r2SCAN predicts that orthorhombic terbium rhodium antimonide (TbRhSb) (No. 62) has a L* value of 70, a CIELAB a* (+ red, − green) of 1, a b* value of 0.00 and a CIE 1976 a,b chroma of 1.